- RuSb (space group Pnma), (010) surface, 9.5 Å film: HSE06 (remark: doubtful: it includes the strain energy of another functional's geometry) specific surface energy 1.74 J/m^2
- monoclinic Zr6C3N2 (space group C2/m), (110) face, 14.1 Å film: r2SCAN specific surface energy 2.56 J/m^2
- hexagonal LaTaSi3 (space group P63/mmc), (11-20) face, 12.4 Å film: r2SCAN specific surface energy 1.70 J/m^2
- orthorhombic SrLaCo (space group Cmcm), (001) face, 3.9 Å film: r2SCAN specific surface energy 0.57 J/m^2
- trigonal ScHf3C2S2 (space group P3m1), (11-20) face, 5.0 Å film: HSE06 (remark: doubtful: it includes the strain energy of another functional's geometry) specific surface energy 2.42 J/m^2
- tetragonal Mg2ZrRh (space group I4/mmm), (100) face, 6.4 Å film: PBEsol specific surface energy 1.33 J/m^2
- tetragonal ThZn4 (space group I4/mmm), (100) face, 6.3 Å film: HSEsol (remark: doubtful: it includes the strain energy of another functional's geometry) specific surface energy 1.59 J/m^2
- trigonal HgGeS (space group P3m1), (11-20) face, 7.1 Å film: r²SCAN+SOC (remark: doubtful: it includes the strain energy of another functional's geometry) specific surface energy 0.20 J/m^2
- hexagonal YNi2In (space group P63/mmc), (10-10) face, 7.5 Å film: HSE12s (remark: doubtful: it includes the strain energy of another functional's geometry) specific surface energy 1.58 J/m^2
- tetragonal Ti4NbGa3 (space group I4/mmm), (100) face, 6.5 Å film: PET-OMAD-S (machine-learned potential) specific surface energy 1.82 J/m^2
- RhPt2Sn4 (space group R-3m), (10-11) surface, 3.6 Å film: PBEsol specific surface energy 0.95 J/m^2
- orthorhombic In8GaBi2 (space group Immm), (010) face, 8.0 Å film: r2SCAN specific surface energy 0.34 J/m^2
- tetragonal ErMn2Ge2 (space group I4/mmm), (100) face, 3.9 Å film: PBEsol specific surface energy 1.76 J/m^2
- orthorhombic Au3Ag2In (space group Pmmn), (100) face, 9.6 Å film: OFR2 (remark: doubtful: it includes the strain energy of another functional's geometry) specific surface energy 0.84 J/m^2
- monoclinic Y8RuCu2 (space group C2/m), (100) face, 8.1 Å film: HISS (remark: doubtful: it includes the strain energy of another functional's geometry) specific surface energy 1.30 J/m^2
- IrPt (space group I41/amd), (001) surface, 15.5 Å film: r²SCAN+SOC (remark: doubtful: it includes the strain energy of another functional's geometry) specific surface energy 2.50 J/m^2
- monoclinic Pt3Sn4 (space group C2/m), (001) face, 5.4 Å film: r²SCAN+SOC specific surface energy 0.77 J/m^2
- monoclinic CsRbBi2S4 (space group C2), (100) face, 19.6 Å film: PBEsol specific surface energy 0.19 J/m^2
- hexagonal Mg3PtAl3Ge2 (space group P-62m), (10-10) face, 11.7 Å film: HSE06 (remark: doubtful: it includes the strain energy of another functional's geometry) specific surface energy 0.93 J/m^2
- monoclinic Cu2HgIn2S5 (space group Cm), (010) face, 5.9 Å film: r2SCAN specific surface energy 0.55 J/m^2
- FeCo5Ni2 (space group I4/mmm), (100) surface, 8.7 Å film: PBEsol specific surface energy 2.87 J/m^2
- Ti5WMn4 (space group P4/mmm), (110) surface, 6.3 Å film: r2SCAN (remark: doubtful) specific surface energy 1.87 J/m^2
- tetragonal BaMgAg (space group P4/nmm), (100) face, 4.7 Å film: SevenNet-l3i5 (machine-learned potential) specific surface energy 0.34 J/m^2
- hexagonal ZrPtSi (space group P63mc), (10-10) face, 7.3 Å film: HSE12s (remark: doubtful: it includes the strain energy of another functional's geometry) specific surface energy 2.32 J/m^2
- Li3CuCl4 (space group R3m), (11-20) surface, 5.7 Å film: HISS (remark: doubtful: it includes the strain energy of another functional's geometry) specific surface energy 0.21 J/m^2
- CaZnIn4 (space group Cmcm), (110) surface, 13.0 Å film: r2SCAN specific surface energy 0.56 J/m^2
- HfSnSe2Te2 (space group C2/m), (100) surface, 12.4 Å film: PBEsol specific surface energy 0.07 J/m^2
- B2 ZrCo (space group Pm-3m), (110) surface, 13.3 Å film: PBEsol (remark: not the ground state) specific surface energy 1.70 J/m^2
- tetragonal Zr6MoRh (space group I4/mmm), (100) face, 11.6 Å film: PET-OMAD-S (machine-learned potential) specific surface energy 1.59 J/m^2
- monoclinic KHfO3 (space group C2/c), (001) face, 8.3 Å film: PBEsol specific surface energy 0.98 J/m^2
- CdHg2SeTe2 (space group Cmc21), (100) surface, 20.2 Å film: PET-OMAD-S+D3(BJ) (machine-learned potential) specific surface energy 0.36 J/m^2
- rhombohedral Ru3RhCo3 (space group R3m), (11-20) face, 6.5 Å film: vdW-DF2 (remark: doubtful: it includes the strain energy of another functional's geometry) specific surface energy 1.90 J/m^2